Simulation summary

## rhombohedral ZnPt2RhSc4 in R-3m, (0001) surface, terminated by Zn over Sc
r²SCAN results
vacuum work function: 4.00 eV

## tetragonal Co9Si4B2 in I-42m, (110) surface, terminated by 2 Co over Si
r²SCAN results
vacuum work function: 4.70 eV

## Y3ScIn12 in P4/mmm, (001) surface, ending in 2 In over YIn, 2 In, YIn, 2 In and YIn
r²SCAN results
vacuum work function: 4.16 eV

## Y3ZnN in Pm-3m, (210) surface, ending in YN (out of Y2N) over YZn
r²SCAN results
vacuum work function: 2.82 eV

## cubic Laves phase Au2Na, (111) surface, terminated by a half-occupied layer of Au over Na
r²SCAN results
vacuum work function: 3.48 eV

## tetragonal Ag2YSi2 in I4/mmm, (101) surface, terminated by a half-occupied layer of Y over Ag
r²SCAN results
vacuum work function: 2.84 eV

## tetragonal Al8Fe4Nd in I4/mmm, (101) surface, terminated by Al over Fe2Al2
r²SCAN results
vacuum work function: 4.29 eV

## Sb8Te3 in R-3m, (01-15) surface, ending in Sb over Te
r2SCAN+rVV10 results
vacuum work function: 4.20 eV